First-principles data

Formula	Space group	Case	Theory	Result
monoclinic ordered Hf0.25Zr0.25Ti0.5Si	Pm, #6	uniaxial strain ∥ [010]: +1.5%	DFT (PBEsol)	longest Si bond length in the first coordination shell 2.837 Å; mean strain normal to the load axis -0.422 %
hexagonal Ta5MoN6	P-6m2, #187	+2.4% (0001) biaxial strain	WC	density of states N(E) averaged over approximately E_F ± 0.4 eV 0.169 states/eV per atom
trigonal NaPSeTe	P3m1, #156	-	DFT (PBEsol)	volume per atom 31 A^3/atom
tetragonal HfZr2GeO8	P-4m2, #115	-	DFT (PBEsol)	formation energy from the elements -3.0 eV/atom
tetragonal RhCd2	P4/mmm, #123	-	WC	formation energy from the elements -0.1 eV/atom
NaCoNbO4	P4322	-	PBE+U	volume per atom 13 A^3/atom
tetragonal CrAu4	I4/m, #87	uniaxial strain ∥ [100]: -1%	DFT (PBE)	c-axis length 4.109 Å; ρ_calc 16.06 g/cm^3; average nearest-neighbor distance ⟨d_NN⟩ 2.876 Å; minimum distance from Cr to its nearest neighbors 2.887 Å; longest Cr bond length in the first coordination shell 2.909 Å; mean strain normal to the load axis 0.425 %
trigonal ordered Cd0.875Zn0.125S	P3m1, #156	+1.6% biaxial strain in (11-20), no Poisson relaxation	DFT-LDA	CBM effective mass 0.10 m_e